Computed values

harmonic transition-state theory on r2SCAN+rVV10//rev-vdW-DF2 run on the reaction Mo(CH3)Cl4* → MoCl4* + CH3* on Mo(321) (remark: the same calculation in rev-vdW-DF2 missed its lab check on barriers; only an estimate, as no saddle converged) finished: log10 of the forward rate constant in s⁻¹ (200 °C) = 12.1, log10 of the forward rate constant in s⁻¹ (300 °C) = 12.2, log10 of the forward rate constant in s⁻¹ (400 °C) = 12.3, log10 of the backward rate constant in s⁻¹ (300 °C, per site at unit coverages) = -0.9
harmonic transition-state theory on RPBE//rev-vdW-DF2 run on the reaction CHCHCH(O)CHCCC* → CCHCH(O)CHCCC* + H* on Ru(10-11) finished: log10 of the forward rate constant in s⁻¹ (200 °C) = 11.7, log10 of the forward rate constant in s⁻¹ (300 °C) = 12.0, log10 of the forward rate constant in s⁻¹ (400 °C) = 12.2, log10 of the backward rate constant in s⁻¹ (300 °C, per site at unit coverages) = 5.1